am-InGaZnO4, In atom (bonded to 5 O; 3.88 Å from the defect) at an O vacancy holding one H (charge +1; as H on metal; the missing O was bonded to 2 In and 1 Zn; nearest metals In at 2.0 Å, In at 2.2 Å, Zn at 2.6 Å, Ga at 3.4 Å and Ga at 3.6 Å) / r²SCAN (remark: not checked against measurements; a learned potential made the glass; includes a lasting rearrangement of the glass; without the cell's charged background, about 0.2 eV higher per unit of positive charge; with the core hole its sign may differ) / initial-state In 1s binding-energy shift (relative to its element's mean in the defect-free film) 0.04 eV / initial-state In 1s binding-energy shift (relative to the same atom without the defect) -0.04 eV